ThH₂S (Pmmn), (011) face
functional: r2SCAN meta-GGA
surface formation energy: 0.75 J/m²

LaZr₃N₅ (C2/m), (111̄) face
functional: r2SCAN meta-GGA
surface formation energy: 1.61 J/m²